Q: What does MACE-MPA-0 (machine-learned potential) give for CaPdP in P63/mmc (on the lattice of SrPdP)?
A: The bulk elastic modulus is 49 GPa.

Q: What does hybrid DFT (HSE06) give for orthorhombic Ag5PO4F2 in Amm2 (+3% strain along [100], no Poisson relaxation)?
A: The nearest-neighbor distance averaged over all atoms is 2.006 angstrom, the shortest bond length from F to its first coordination sphere is 2.329 angstrom and the distance from fluorine to the furthest atom in its first coordination sphere is 2.708 angstrom.